a 3-atom In cluster on bare TiN(100), lowest form found, unreacted with the surface by PBEsol (remark: the same calculation in r2SCAN+rVV10 missed its lab check) => energy gain per atom on clustering of isolated adatoms (positive if clustering is favourable) 0.49 eV, detachment energy of one atom to an isolated adatom 0.67 eV, E_b/n relative to isolated gas-phase atoms (positive = bound) 2.36 eV
cluster of 2 Ta atoms on α-cristobalite SiO₂(101) with 4.9 surface F per nm², lowest total energy among the structures sampled, no cluster-surface reaction by r2SCAN+rVV10 (remark: this method missed its lab check; rests on an intact structure that is metastable against reacting with the surface) => energy gain per atom on clustering of isolated adatoms (positive if clustering is favourable) 2.77 eV, detachment energy of one atom to an isolated adatom 5.54 eV, formation energy per atom relative to the bulk metal 5.31 eV, E_b/n relative to isolated gas-phase atoms (positive = bound) 3.00 eV
a 5-atom Bi cluster on bare tetragonal W2N(001), of the β-Mo2N type, lowest form found, unreacted with the surface by PBEsol (remark: the same calculation in r2SCAN+rVV10 missed its lab check; a much lower form may have been missed; the surface is metastable, as it has a lower form) => energy gain per atom on clustering of isolated adatoms (positive if clustering is favourable) -0.49 eV, detachment energy of one atom to an isolated adatom -0.28 eV, E_b/n relative to isolated gas-phase atoms (positive = bound) 4.32 eV
supported Pt_4 cluster on bare β-phase Si₃N₄(0001), lowest total energy among the structures sampled, no cluster-surface reaction by PBEsol (remark: the same calculation in r2SCAN+rVV10 missed its lab check; the surface is metastable, as it has a lower form) => energy gain per atom on clustering of isolated adatoms (positive if clustering is favourable) -0.08 eV, detachment energy of one atom to an isolated adatom -0.47 eV, formation energy per atom relative to the bulk metal 0.40 eV, E_2 + E_2 − E_N (adsorbed clusters, N the total number of atoms) -0.67 eV
W_2 on Ru(0001)-(2×2)-O (0.25 ML, hcp sites), lowest-energy isomer located, incl. any surface reaction by r2SCAN+rVV10 (remark: this method missed its lab check; it reacts with the surface, and a lower structure may well be missing; the slab's magnetism may be an artefact) => energy gain per atom on clustering of isolated adatoms (positive if clustering is favourable) 0.92 eV, formation energy per atom relative to the bulk metal -0.18 eV, E_b/n relative to isolated gas-phase atoms (positive = bound) 8.53 eV
Zn2 cluster on H-terminated Si(111) (one H per top Si atom), lowest total energy among the structures sampled, no cluster-surface reaction by r2SCAN+rVV10 (remark: this method missed its lab check) => energy gain per atom on clustering of isolated adatoms (positive if clustering is favourable) 0.08 eV, detachment energy of one atom to an isolated adatom 0.15 eV, formation energy per atom relative to the bulk metal 1.51 eV, E_b/n relative to isolated gas-phase atoms (positive = bound) 0.18 eV
a 6-atom Mo cluster on W(110), lowest form found, unreacted with the surface by RPBE (remark: the same calculation in r2SCAN+rVV10 missed its lab check) => energy gain per atom on clustering of isolated adatoms (positive if clustering is favourable) 0.27 eV, detachment energy of one atom to an isolated adatom 0.51 eV, formation energy per atom relative to the bulk metal 0.33 eV, E_b/n relative to isolated gas-phase atoms (positive = bound) 5.32 eV, E_4 + E_2 − E_N (adsorbed clusters, N the total number of atoms) 0.58 eV, E_3 + E_3 − E_N (adsorbed clusters, N the total number of atoms) 0.83 eV
W_4/h-BN monolayer, lowest total energy among the structures sampled, no cluster-surface reaction by PBEsol (remark: the same calculation in r2SCAN+rVV10 missed its lab check) => energy gain per atom on clustering of isolated adatoms (positive if clustering is favourable) 4.30 eV, detachment energy of one atom to an isolated adatom 5.41 eV, formation energy per atom relative to the bulk metal 4.52 eV, E_b/n relative to isolated gas-phase atoms (positive = bound) 4.62 eV, E_2 + E_2 − E_N (adsorbed clusters, N the total number of atoms) 6.17 eV